{"compound": "bare TiN(100) versus amorphous SiO2 with 4.1 OH per nm²", "system": "initial uptake of RuO4 after the inhibitor thiophene (100 Pa; a full layer wherever it stays), precursor at 10 Pa", "method": "transition-state theory on r2SCAN+rVV10 (no better than guessing on published processes)", "remark": "this method missed its lab check on sticking probabilities; first steps on ideal surfaces, not a film's selectivity; one patch of a glass that a learned potential made; the limits are for a further step that takes 1 s or no time; the slab has a lower form; this approach missed its lab check on selectivity", "lower limit of log10 of the uptake rate on TiN(100) over that on SiO2 (150 °C)": 11.3, "lower limit of log10 of the uptake rate on TiN(100) over that on SiO2 (250 °C)": 10.0, "lower limit of log10 of the uptake rate on TiN(100) over that on SiO2 (350 °C)": 9.1, "upper limit of log10 of the uptake rate on TiN(100) over that on SiO2 (150 °C)": 23.4, "upper limit of log10 of the uptake rate on TiN(100) over that on SiO2 (250 °C)": 22.0, "upper limit of log10 of the uptake rate on TiN(100) over that on SiO2 (350 °C)": 21.1}